DFT results

α-cristobalite SiO2(101) with 4.9 single silanols per nm², band of the Hf-O stretch of OH bonded to Hf (the 3rd highest in wavenumber of 3 such; 2 modes per cell) at the reacting site after the step O-HfCl(OH)2* + H2O → O-Hf(OH)3* + HCl (earlier: HfCl4 binds at O-H and loses Cl as HCl, then H2O replaces the grafted group's Cl with OH, releasing HCl (twice)), 1.6 nm² cell by r²SCAN+rVV10 (remark: the product may have lower forms) → avg. bond length (stretching bonds) 2.017 Å, Cartesian interatomic force constant along the bond 15.1 eV/Å²
(10-10) surface of β-Si3N4 bearing 4.5 NH2 and 4.5 NH per square nanometer, band of the symmetric N-H stretch of hydrogen-bonded NH2 bonded to Si (6 modes per cell) at the reacting site before the step N-H* + HfCl4 → N-HfCl3* + HCl, lateral cell size 1.3 nm² by DFT-PBEsol → avg. bond length (stretching bonds) 1.032 Å
H/Si(100)-(2×1) at 1 ML coverage (one H on each dimerized Si), band of the C-N stretch of N bonded to C and Mo (mixed with the symmetric Mo-N stretch of N bonded to C and Mo; the highest in wavenumber of 3 such; one mode per cell) at the reacting site after the step Si-H* + Mo(NtBu)2(NMe2)2 → Si-Mo(NtBu)2(NMe2)* + HNMe2, lateral cell size 1.2 nm² by DFT-PBEsol (remark: the product may have lower forms) → avg. bond length (stretching bonds) 1.443 Å
a-InGaZnO4 (6.9 OH/nm²), band of the O-H stretch of OH bonded to Ga and In (one mode per cell) at the reacting site before the step O-H* + ZnEt2 → O-ZnEt* + C2H6, lateral cell size 1.2 nm² by DFT-PBEsol (remark: one small patch, and a learned potential made the glass) → avg. bond length (stretching bonds) 0.973 Å
clean (111) surface of platinum, band of the antisymmetric Ru-O stretch of O bonded to Pt and Ru (one mode per cell) at the reacting site after the step RuO4 → RuO3* + O*, lateral cell size 1.1 nm² by DFT-PBEsol (remark: the product may have lower forms) → avg. bond length (stretching bonds) 1.779 Å
hydroxyl-terminated α-Al2O3(0001) (15.3 μ-OH/nm²), band of the C-H stretch of CH2 bonded to two C (the lower in wavenumber of 2 such; one mode per cell) at the reacting site after the step Ru(chd)(CO)3 → Ru(chd)(CO)2* + CO (chd = 1,3-cyclohexadiene), lateral cell size 1.4 nm² by DFT-PBEsol (remark: the product may have lower forms) → avg. bond length (stretching bonds) 1.108 Å
bare Rh(111), band of the C-H stretch of CH3 bonded to N (the higher in wavenumber of 2 such; 2 modes per cell) at the reacting site before the step NMe2* + H* → HNMe2 (earlier: HNMe2 dissociates at a bond to H), 1.0 nm² cell by rev-vdW-DF2 → avg. bond length (stretching bonds) 1.107 Å
hydroxylated m-HfO2(-111) surface (OH coverage: 2.3 nm⁻² terminal, 2.3 nm⁻² bridging), band of the O-H stretch of hydrogen-bonded OH bonded to two Hf (the 2nd highest in wavenumber of 3 such; one mode per cell) at the reacting site after the step O-H* + TiCl4 → O-TiCl3* + HCl, lateral cell size 1.3 nm² by rev-vdW-DF2 (remark: the product may have lower forms) → avg. bond length (stretching bonds) 1.005 Å
bare hexagonal La2O3(0001), band of the antisymmetric La-O stretch of O bonded to Hf and three La (one mode per cell) at the reacting site after the step HfCl4 → HfCl3* + Cl*, 1.2 nm² cell by r²SCAN+rVV10 (remark: other bonds also changed, which the equation doesn't show; the product may have lower forms) → avg. bond length (stretching bonds) 2.445 Å, Cartesian interatomic force constant along the bond 2.1 eV/Å²
bare β-Ga2O3(010), band of the symmetric N-C stretch of CH3 bonded to N (one mode per cell) at the reacting site after the step SiMe3(NMe2) → SiMe3* + NMe2*, 1.4 nm² cell by rev-vdW-DF2 (remark: the product may have lower forms) → avg. bond length (stretching bonds) 1.494 Å
Mo(110) with 0.5 ML O in threefold hollows, (2×1), band of the symmetric Mo-O stretch of O bonded to three Mo (8 modes per cell), lateral cell size 1.1 nm² by DFT-PBEsol → avg. bond length (stretching bonds) 2.042 Å
clean monoclinic ZrO2(-111) surface, band of the Mo-Cl stretch of Cl bonded to Mo (one mode per cell) at the reacting site after the step MoO2Cl2 → MoO2Cl* + Cl*, lateral cell size 1.3 nm² by DFT-PBEsol (remark: the product may have lower forms) → avg. bond length (stretching bonds) 2.251 Å